Calculated properties

B3LYP-D4/C-PCM with no outer waters run on singly charged C₆H₁₄NO₃ anion in the aqueous phase, singlet, protonated at alcohol O ×2; ligand, in any protonation state: triethanolamine finished: highest harmonic wavenumber = 3074 cm-1
B3LYP-D4/C-PCM with no outer waters run on [Al(H₂PO₂)(H₂O)₅]2+ in water, octahedral, singlet, ligand bound by 1 O; ligand, in any protonation state: hypophosphite finished: highest harmonic wavenumber = 3807 cm-1
B3LYP-D4/C-PCM with no outer waters run on [Zn(CH₄N₂S)(H₂O)₅]2+ in water, octahedral, singlet, ligand bound by 1 S; ligand, in any protonation state: thiourea finished: highest harmonic wavenumber = 3830 cm-1
B3LYP-D4/C-PCM with no outer waters run on aqueous [Au(NH3)(H2O)]⁺, linear, singlet finished: highest harmonic wavenumber = 3777 cm-1
B3LYP-D4/C-PCM with no outer waters run on [In(C₂H₃N₃)(H₂O)₅]³⁺ in aqueous solution, octahedral, singlet, ligand bound by 1 ring N, protonated at ring N; ligand, in any protonation state: 1,2,3-triazole finished: highest harmonic wavenumber = 3791 cm-1
B3LYP-D4/C-PCM with no outer waters run on [Sb(OH)₄(H₂O)₂]+ in aqueous media, geometry: distorted octahedral, multiplicity: 1 finished: highest harmonic wavenumber = 3764 cm-1
B3LYP-D4/C-PCM with no outer waters run on [Cd(C₃H₃N₂)(H₂O)₅]+ in aqueous media, octahedral, singlet, ligand bound by 1 ring N; ligand, in any protonation state: pyrazole finished: highest harmonic wavenumber = 3831 cm-1
B3LYP-D4/C-PCM with no outer waters run on [As(C₃H₂O₄)(OH)₄]⁻(aq), trigonal bipyramidal, singlet, ligand bound by 1 carboxyl O; ligand, in any protonation state: malonate finished: highest harmonic wavenumber = 3770 cm-1
B3LYP-D4/C-PCM with no outer waters run on [Ga(C₂H₇NO)(H₂O)₄]³⁺ in aqueous solution, octahedral, singlet, ligand bound by 1 alcohol OH and 1 amine N, protonated at coordinated alcohol O; ligand, in any protonation state: ethanolamine finished: highest harmonic wavenumber = 3784 cm-1
B3LYP-D4/C-PCM with no outer waters run on [Sc(OH)₃(H₂O)₃] in aqueous solution, geometry: distorted octahedral, multiplicity: 1 finished: highest harmonic wavenumber = 3838 cm-1
B3LYP-D4/C-PCM with no outer waters run on [In(C₅H₅N)(H₂O)₅]³⁺ in aqueous solution, octahedral, singlet, ligand bound by 1 ring N; ligand, in any protonation state: pyridine finished: highest harmonic wavenumber = 3795 cm-1
B3LYP-D4/C-PCM with no outer waters run on aqueous [SnF3(OH)]²⁻, seesaw, singlet finished: highest harmonic wavenumber = 3775 cm-1
B3LYP-D4/C-PCM with no outer waters run on aqueous [AuBr2(H2O)2]⁺, square planar, singlet finished: highest harmonic wavenumber = 3737 cm-1
B3LYP-D4/C-PCM with no outer waters run on [AgI₂]⁻(aq), linear, spin multiplicity 1 finished: highest harmonic wavenumber = 202 cm-1
B3LYP-D4/C-PCM with no outer waters run on aqueous [VF3(H2O)3]⁺, octahedral, doublet finished: highest harmonic wavenumber = 3803 cm-1
B3LYP-D4/C-PCM with no outer waters run on [Ru(NH₂OH)₂(OH)(H₂O)₃]2+ in water, octahedral, doublet, ligand bound by 2 amine N, protonated at O on N ×2; ligand, in any protonation state: hydroxylamine finished: highest harmonic wavenumber = 3801 cm-1